1. Co5Ni [P-62m, #189], neutral vacancy on the Co sublattice (next to 10 Co and 2 Ni), 36-site supercell, μ_Ni at the Ni-rich limit: r2SCAN meta-GGA (remark: doubtful: it includes the strain energy of another functional's geometry) formation energy E_f 1.71 eV